Computed values

| Compound | System | Method | Remark | Result |
|---|---|---|---|---|
| amorphous oxide of In and Ga in the atomic ratio 2:1 | In atom (bonded to 6 O; 3.24 Å from the defect) at an O vacancy holding one H (charge +1; as H on metal; the missing O was bonded to 2 In and 1 Ga; nearest metals In at 1.9 Å, Ga at 2.0 Å, In at 2.5 Å, In at 3.4 Å and In at 3.4 Å) | HSE06 on r2SCAN geometries | such values missed their lab check, which had only other elements; a learned potential made the glass | ¹¹⁵In NMR quadrupolar coupling parameter C_Q -59 MHz |
| amorphous oxide of In and Zn in the atomic ratio 2:1 | In atom (bonded to 5 O at 2.07 to 2.20 Å), non-defective cell, melt-quench realization 4 | LAK on r2SCAN geometries | such values missed their lab check, which had only other elements; a learned potential made the glass | ¹¹⁵In NMR quadrupolar coupling parameter C_Q 185 MHz |
| amorphous In-Zn oxide (In:Zn = 5:1) | In atom (bonded to 5 O; 3.75 Å from the defect) at an O vacancy (charge 0; the missing O was bonded to 3 In; nearest metals In at 1.6 Å, In at 1.7 Å, In at 2.0 Å and In at 3.8 Å) | HSE06 on r2SCAN geometries | such values missed their lab check, which had only other elements; a learned potential made the glass; the sign means little, as η is near 1 | ¹¹⁵In NMR quadrupolar coupling parameter C_Q 95 MHz |
| amorphous 4:1:1 indium-gallium-zinc oxide | In atom (bonded to 5 O; 3.00 Å from the defect) at an O vacancy with one H 3.7 Å away (charge -1; as H on metal; the missing O was bonded to 4 In; the metals nearest to the vacant site are Ga at 1.7 Å, In at 1.7 Å, In at 1.8 Å, In at 3.2 Å and Zn at 3.6 Å) | LAK on r2SCAN geometries | such values missed their lab check, which had only other elements; a learned potential made the glass; it may ionize in a larger cell; metals trap two of the electrons, and in HSE06 such forms are almost never as stable as charge +1; the sign means little, as η is near 1 | ¹¹⁵In NMR quadrupolar coupling parameter C_Q -376 MHz |
| amorphous oxide of In and Ga in the atomic ratio 3:1 | In atom (bonded to 5 O; 3.78 Å from the defect) at interstitial H (charge +1; as a hydroxyl; nearest metals In at 2.5 Å, In at 2.7 Å, In at 2.9 Å, In at 3.2 Å and In at 3.3 Å) | LAK on r2SCAN geometries | such values missed their lab check, which had only other elements; a learned potential made the glass | ¹¹⁵In NMR quadrupolar coupling parameter C_Q 311 MHz |
| amorphous In-Ga-Zn oxide (In:Ga:Zn = 3:1:1) | In atom (bonded to 6 O at 2.08 to 2.32 Å) (the highest in coupling of 3 such), defect-free, quenched sample 5 | r2SCAN with semicore states | such values missed their lab check, which had only other elements; a learned potential made the glass | ¹¹⁵In NMR quadrupolar coupling parameter C_Q 170 MHz |
| amorphous oxide of In and Ga in the atomic ratio 1:1 | In atom (bonded to 6 O; 2.67 Å from the defect) at an O vacancy holding one H (charge +1; as H on metal; the missing O was bonded to 3 In and 1 Ga; nearest metals In at 2.5 Å, In at 2.5 Å, In at 2.7 Å, Ga at 2.7 Å and In at 3.0 Å) | r²SCAN | such values missed their lab check, which had only other elements; a learned potential made the glass; includes a lasting rearrangement of the glass | ¹¹⁵In NMR quadrupolar coupling parameter C_Q -205 MHz; EFG asymmetry parameter η 0.77 |
| amorphous 2:3:1 indium-gallium-zinc oxide | In atom (bonded to 5 O; to 6 O without the defect; 2.81 Å from the defect) at interstitial H (charge -1; as H on metal; nearest metals In at 1.9 Å, In at 1.9 Å, In at 2.8 Å, Ga at 3.0 Å and Ga at 3.1 Å) | LAK on r2SCAN geometries | such values missed their lab check, which had only other elements; a learned potential made the glass; usually not the lowest form at this charge; includes a lasting rearrangement of the glass | ¹¹⁵In NMR quadrupolar coupling parameter C_Q 220 MHz |
| amorphous In2O3 (a-In2O3) | In atom (bonded to 6 O at 2.09 to 2.37 Å), non-defective cell, melt-quench realization 5 | r2SCAN with semicore states | such values missed their lab check, which had only other elements; a learned potential made the glass | ¹¹⁵In NMR quadrupolar coupling parameter C_Q 189 MHz |
| amorphous In-Ga-Zn oxide (In:Ga:Zn = 10:1:1) | In atom (bonded to 5 O and 1 H; to 5 O without the defect; 1.99 Å from the defect) at an O vacancy holding one H (charge -1; as H on metal; the missing O was bonded to 3 In and 1 Zn; nearest metals In at 2.1 Å, In at 2.1 Å, Zn at 2.2 Å, In at 2.6 Å and Zn at 3.7 Å) | r²SCAN | such values missed their lab check, which had only other elements; a learned potential made the glass; it may ionize in a larger cell; metals trap two of the electrons, and in HSE06 such forms are almost never as stable as charge +1 | ¹¹⁵In NMR quadrupolar coupling parameter C_Q -304 MHz; EFG asymmetry parameter η 0.14 |